At the DFT-HSE06 level, a Ti interstitial in m-HfO2 (at the global minimum of its migration energy profile) (remark: a rival form or path lies close; not checked against measurements) shows a relaxation volume (charge +4, Fermi level at the valence band top) of 13.4 Å³ and a relaxation volume (charge +4, Fermi level at the conduction band bottom) of 13.7 Å³.

At the HSE06 ΔSCF on r2SCAN+rVV10 geometries level, an N atom (bonded to H, and to O and 2 Al of the surface) of intact adsorbed NH on amorphous Al2O3 surface with OH at an areal density of 7.2 nm⁻² (adsorbed at a surface density of 0.90 × 10¹⁴ per cm²) (remark: one small patch, and a learned potential made the glass; the surface is metastable, as it has a lower form; at best metastable, as a reacted form is lower; a bond of the surface opens) shows a core-level N 1s binding energy (from the vacuum level of the adsorbate-free surface, calibrated to one measured line) of 404.80 eV.

According to r2SCAN + transition-state theory with r2SCAN vibrations, Ru2Si (space group Pnma) (0.2 at.% Ru-rich) (remark: this method missed its lab check on diffusion in compounds; a lower path may exist) has a Arrhenius activation energy at 300 °C of the net-transport (not tracer) diffusivity of Si (along a) of 4.64 eV, a log10 of the net-transport (not tracer) diffusivity of Si in cm²/s at 100 °C (along a) of -59.9, a log10 of the net-transport (not tracer) diffusivity of Si in cm²/s at 300 °C (along a) of -38.5, a log10 of the net-transport (not tracer) diffusivity of Si in cm²/s at 400 °C (along a) of -32.5, a prefactor of the net-transport (not tracer) diffusivity of Si (along a) of 200 cm²/s and an activation volume of the net-transport (not tracer) diffusivity of Si (along a) of 0.53 atomic volumes.

According to r2SCAN molecular dynamics, the recoil ejection of O from the surface of bare NiO(100) (kick along the outward normal to the O atom, which has 5 O-Ni bonds to the surface and is outermost, 1.38 nm² cell at 0 K, one trajectory after a recoil of 7.579 eV) has a rise of the O (at 67.01 fs) of 3.54 Å and a rise of the O (at 88.01 fs) of 4.06 Å.

According to DFT-HSE06, interstitial H near the interfaces of the Si(110)/SiO2/HfO2 stack (0.1 Å into the amorphous SiO2 from interface 3, the second interface of SiO2 with HfO2, bonded to 1 O at charge +1, bonded to 2 Hf at charge -1) (remark: one site in one model; one charge is only metastable; this method missed its lab check; includes rebonding) has a mass-weighted displacement ΔQ between the charge states (0/-1) of 10.0 amu^½ Å.

According to r2SCAN with spin–orbit coupling, FeB-type YNi (space group Pnma) (r2SCAN-relaxed structure, b < c < a) has a mean Fermi velocity of 3.89 ×10⁵ m/s.

At the HSE06 ΔSCF on r2SCAN+rVV10 geometries level, a surface Zr atom (bonded to 6 O, and to N of the adsorbate; 1.5 Å below the adsorbate-free surface's top heavy atom; one of 2 alike) beside the adsorbed product of the step O-H* + Hf(NEtMe)4 → O-Hf(NEtMe)3* + HNEtMe on surface-hydroxylated m-ZrO2(-111) (4.5 OH_br/nm²) (adsorbed at a surface density of 0.75 × 10¹⁴ per cm²) (remark: its lab check passed, but had no case like this; its calibration, in a metal, may not carry over; the product may have lower forms; less sure for a transition metal in a compound) shows a core-level Zr 3d5/2 binding energy (from the vacuum level of the adsorbate-free surface, calibrated to one measured line) of 186.12 eV.

At the HSE06 on r2SCAN+rVV10 geometries level, anatase TiO2 with 1 Sr for Ti and 2 Ta for Ti in 8 formula units (lowest arrangement found, stress-free, space group P1) (remark: not checked against measurements) shows a calculated band gap of 3.68 eV.